Computed values

diamond cubic Si (Fd-3m), B substituting for Si, 1 in 32 by PBE -> cell parameter a 5.414 angstrom, average distance from the dopant site to its 4 nearest neighbors 2.072 angstrom, per-atom volume change ΔV/V$_0$ -2.935 %
A15 Mo$_3$Al by PBEsol -> cell parameter a 4.923 angstrom, density 8.766 g/cm³, nearest-neighbor distance averaged over all atoms 2.534 angstrom, Al–neighbour distance averaged over the 12 closest atoms 2.752 angstrom; vs experiment: a = 4.95 Å (A15), density 8.619 g/cm³ (X-ray)